When BiScO4 (P2/c) is calculated with DD-r2SCANH with spin-orbit coupling, the computed band gap is 3.1 eV.
We ran HSE06 on CoGa8Sn7F40 (C2) and found that its computed band gap is 4.3 eV.
We ran r2SCAN+rVV10 on tetragonal AsGe₄Th₅ (I4/m) and found that its computed band gap is 0.0 eV.
When monoclinic Al₂CaO₄ (P2₁/m) is calculated with HSE06, the computed band gap is 7.0 eV.